Simulation summary

[PBEsol] GaAl3N4 (space group Cm), +2.4% biaxial strain in the (001) plane: cell length a = 11.72 Å, length of lattice vector b = 3.205 Å, length of lattice vector c = 5.379 Å, density = 3.895 g cm⁻³, mean nearest-neighbour distance = 1.910 Å, shortest bond length from Al to its first coordination sphere = 1.898 Å
[WC] Cd3S2Te (space group I-4m2, #119): second-order elastic constant C33 = 62.38 GPa, second-order elastic constant C44 = 17.61 GPa, Voigt-Reuss-Hill Poisson ratio ν_VRH = 0.380, polycrystalline longitudinal sound velocity = 3.745 km/s, polycrystalline transverse sound velocity = 1.648 km/s, elastic Debye temperature θ_D = 182.7 K
[WC] alpha-AlLiO2 (space group R-3m, #166): lowest zone-center optical phonon frequency (negative if imaginary) = 268.9 1/cm
[PBEsol] AlGa2In2As5 (space group R3m, #160), +1% uniaxial deformation along [11-20]: E_strained − E_unstrained = 0.626 meV atom⁻¹, σ (uniaxial, tension positive) = 0.852 GPa
[RPBE] Ni3PtGe2Si2 (space group Pm, #6): calculated electronic band gap = 0.00 eV
[SevenNet-0 (machine-learned potential)] NiCuSn2 (space group Pnnm): bulk modulus B_0 = 89 GPa
[PBE+D3(BJ)] CuSnO2 (space group P4mm) (remark: doubtful): cell length a = 3.858 Å, length of lattice vector c = 4.044 Å
[BLYP] BiSbTe3, sheet: VBM depth below vacuum = 5.00 eV